First-principles data

## GaAlP2 [P-4m2], temperature: 300, grain: 20
Boltzmann equation in PET-MAD, on a structure that the potential relaxed and DFT didn't results
direction-averaged lattice thermal conductivity at 300 K from the phonon BTE with a machine-learning interatomic potential: 48.10 W/mK
phonon thermal conductivity in the direction of highest conductivity at 300 K from Boltzmann transport calculations with an ML potential: 53.16 W/mK
lattice contribution to the thermal conductivity at 300 K, minimized over direction (Boltzmann equation, ML interatomic potential): 37.99 W/mK
ratio of κL along the most conductive direction to that along the least conductive at 300 K (Boltzmann transport, ML interatomic potential): 1.40
Tr(κL)/3 of the isotope-pure crystal at 300 K from the phonon Boltzmann equation with an ML interatomic potential: 49.44 W/mK
average phonon linewidth as a percentage of frequency at 300 K from a BTE calculation with a machine learning potential (MLP): 0.48 %

## NaCuS2 [C2/m]
DFT (r2SCAN) results
shear modulus: 13 GPa
elastic modulus: 35 GPa

## KTi2SbO6 [P-3], (0001) face
DFT (r2SCAN) results
surface energy σ: 0.0 J m⁻²

## ZnNiSe2 [Pmm2]
hybrid DFT (HSE06) results
calculated energy gap: 1.1 eV

## HfBeSi [P-6m2]
r2SCAN+rVV10 results
ρ_calc: 8.55 g/cc
decomposition energy (negative if stable): -88 meV/atom
E_coh: 5.83 eV atom⁻¹
N(EF): 0.09 per eV per atom

## Sr3Sn2O7 [Cmc21]
hybrid DFT (HSE06) results
calculated direct band gap: 4.26 eV

## Cu2HfSe3 [C2/m], temperature: 300
DFT (r2SCAN) results
max. principal κL (300 K, BTE, r2SCAN): 1.72 W/mK
Tr(κL)/3 of the isotopically pure material at 300 K (BTE, r2SCAN functional): 1.34 W/mK
relative weight of four-phonon processes in the scattering of heat-conducting phonons at 300 K (r2SCAN Boltzmann transport): 20.4 %
Λ at κ_cum/κL = 0.5 (r2SCAN phonon BTE, 300 K): 36.7 nm
a-axis lattice thermal conductivity at 300 K (r2SCAN, phonon BTE): 1.34 W/mK
lattice contribution to the thermal conductivity along b at 300 K (Boltzmann transport, r2SCAN meta-GGA): 1.72 W/mK

## MnFeNi6 [Fm-3m]
r2SCAN, from the Fermi surface results
direction-averaged plasma frequency: 5.98 eV

## Ca5MgZn8O2N8 [R-3m]
DFT (r2SCAN) results
ρ_calc: 5.05 g/cc
E_coh: 3.77 eV atom⁻¹

## NaMo3Tc3Te3Se5 [P1]
r2SCAN+rVV10 results
ρ_calc: 6.89 g/cc
decomposition energy (negative if stable): -23 meV/atom
E_coh: 4.63 eV atom⁻¹

## Cs3InBiAs [Ima2]
r2SCAN+rVV10 results
average volume per atom: 44 Å^3/atom

## Zn2I5Cl [C2]
r2SCANh results
magnetic moment: 0.0 μB/atom

## Lu2O2(O2) [C2/m], temperature: 300
hybrid DFT (HSE06) results
lattice thermal cond. κ_latt ∥ c (T = 300 K, HSE06, Boltzmann eq.): 16.66 W/mK

## InAl4N5 [Cmc21], (3 1 0) face
r2SCAN+rVV10 results
surface energy σ: 2.4 J m⁻²

## Cs2CoTeO6 [P-3m1]
r2SCAN+U results
ρ_calc: 4.95 g/cc
decomposition energy (negative if stable): 41 meV/atom

## PtGe3O8 [Cmmm]
hybrid DFT (HSE06) results
formation energy per atom: -1.4 eV atom⁻¹

## LiO2 [P4/mbm]
DFT (r2SCAN) results
formation energy per atom: -0.9 eV atom⁻¹

## Zr4AsN4Br2 [R-3m]
r2SCAN+rVV10 results
ρ_calc: 5.75 g/cc
decomposition energy (negative if stable): 39 meV/atom
E_coh: 6.23 eV atom⁻¹
N(EF): 0.13 per eV per atom

## Tb12P3Se10 [P-1]
DFT (r2SCAN) results
bulk elastic modulus: 76 GPa

## Sc2TiO5 [Cmc21]
DFT (r2SCAN) results
remark: without LO-TO splitting
highest optical phonon frequency at Γ: 746 cm^-1

## Li4NbO4 [I4/m]
DFT (r2SCAN) results
minimum principal-axis plasma energy ħω_p,min: 0.08 eV
intermediate principal plasma energy normalized to the largest: 0.01
solar absorption efficiency of a flat surface: 61 %
light transmittance τv of a layer of thickness 10 nm under daylight illumination: 98 %
Q_LSP (−ε′/ε″) at 633 nm: 0.00
reflectivity at 633 nm: 40 %

## SrCa3Bi2O2 [Fmm2]
DFT (r2SCAN) results
electric field gradient Vzz at the Bi site: 108.92 10²¹ V/m²
EFG asymmetry parameter η at Bi: 0.04
max ν_NQR(²⁰⁹Bi): 185.2 MHz

## Na2MgSn [P63/mmc]
HSE06+D3 results
calculated direct band gap: 0.76 eV
ρ_calc: 3.08 g/cc
decomposition energy (negative if stable): 23 meV/atom

## YHSe [P-6m2]
G0W0 with the Wannier-Mott model (from r2SCAN) results
remark: with the binding by the Wannier-Mott model
lowest direct exciton energy (G0W0+BSE): 3.22 eV